Calculated properties

* Na2ThF6 in P321, (10-10) surface, 20.7 Å film: PET-MAD-S 1.6+D3(BJ) (machine-learned potential) specific surface energy 0.50 J m-2
* Nb4VIr5 in P4/mmm, (110) surface, 4.0 Å film: HSE12 (remark: doubtful: it includes the strain energy of another functional's geometry) specific surface energy 3.04 J m-2
* BaCaCdPAs in Cmc2₁, #36, (100) surface plane, 6.5 Å thick layer: DFT-HSE06 specific surface energy 0.87 J m-2
* CrRu₃ in Pmmn, #59, (001) surface plane, 9.2 Å thick layer: DFT-HSE06 (remark: doubtful: it includes the strain energy of another functional's geometry) specific surface energy 2.73 J m-2
* elemental ruthenium in R3̄m, #166, (112̄0) surface plane, 4.0 Å thick layer: DFT-r2SCAN specific surface energy 3.28 J m-2
* WCr₂ in P6₃/mmc, #194, (101̄0) surface plane, 4.1 Å thick layer: DFT-r2SCAN specific surface energy 3.59 J m-2
* RhNi₃Si₂ in Pmc2₁, #26, (010) surface plane, 20.7 Å thick layer: DFT (LDA) (remark: doubtful: it includes the strain energy of another functional's geometry) specific surface energy 2.74 J m-2
* WPtAu in P4/nmm, #129, (110) surface plane, 9.8 Å thick layer: DFT-r2SCAN specific surface energy 2.33 J m-2
* Cu₅Zn₂Al in I4/mmm, #139, (100) surface plane, 7.4 Å thick layer: PET-MAD-S 1.6 (machine-learned potential) specific surface energy 1.61 J m-2
* Ti2Ag3 in P4/nmm, (110) surface, 7.1 Å film: DFT-r2SCAN specific surface energy 1.39 J m-2
* CoAgAl₂ in I4̄m2, #119, (100) surface plane, 9.1 Å thick layer: DFT (LDA) (remark: doubtful: it includes the strain energy of another functional's geometry) specific surface energy 1.84 J m-2
* chromium sesquioxide in Immm, #71, (010) surface plane, 7.7 Å thick layer: LDA+U (remark: not the ground state; doubtful: it includes the strain energy of another functional's geometry) specific surface energy 1.51 J m-2
* Cd₄S₃Se in C2/m, #12, (010) surface plane, 7.7 Å thick layer: DFT-r2SCAN specific surface energy 0.65 J m-2
* Nb₃V₅ in Cmmm, #65, (010) surface plane, 11.1 Å thick layer: PET-OMat-S (machine-learned potential) specific surface energy 2.13 J m-2
* LuFe₄Ge₂ in P4₂/mnm, #136, (100) surface plane, 10.5 Å thick layer: DFT-PBEsol specific surface energy 2.15 J m-2
* Cr₂Fe in Fmmm, #69, (001) surface plane, 11.9 Å thick layer: DFT-PBEsol specific surface energy 3.80 J m-2
* SrCa₂Zn₂ in Cmmm, #65, (100) surface plane, 6.6 Å thick layer: DFT-PBEsol specific surface energy 0.66 J m-2
* ThOsSi₃ in I4mm, #107, (100) surface plane, 10.5 Å thick layer: DFT-r2SCAN specific surface energy 1.59 J m-2
* Mn₅ZnGa₄ in P4/mmm, #123, (101) surface plane, 7.9 Å thick layer: DFT-r2SCAN specific surface energy 1.49 J m-2
* HgZnS2 in R3m, (11-20) surface, 4.0 Å film: DFT-r2SCAN specific surface energy 0.26 J m-2
* magnesium boronitride in P4/mmm, #123, (110) surface plane, 6.5 Å thick layer: optB88-vdW (remark: doubtful: it includes the strain energy of another functional's geometry) specific surface energy 0.88 J m-2
* Nb6VPt in I4/mmm, (100) surface, 6.8 Å film: DFT-PBEsol specific surface energy 2.44 J m-2
* Pt₃B₂ in R3̄c, #167, (101̄0) surface plane, 6.8 Å thick layer: PET-OMAD-S (machine-learned potential) specific surface energy 1.89 J m-2
* CdZn₃S₄ in Cm, #8, (010) surface plane, 3.9 Å thick layer: GAM (remark: doubtful: it includes the strain energy of another functional's geometry) specific surface energy 0.25 J m-2